Compound  Case  Theory  Minimum interatomic distance between H of the adsorbed molecule and Ru of the substrate surface [Å]  Height of the precursor's Ru relative to the undisturbed layer's topmost non-H atom [Å]  net Bader charge of the adsorbed molecule [e]
clean (0001) surface of ruthenium  bis(cyclopentadienyl)ruthenium adsorbed on a full inhibitor layer of aniline (bound by aniline → C6H6N* + ½ H2; 1.9 per nm²), 1.57 nm² cell  r²SCAN+rVV10  2.79  2.6  -0.05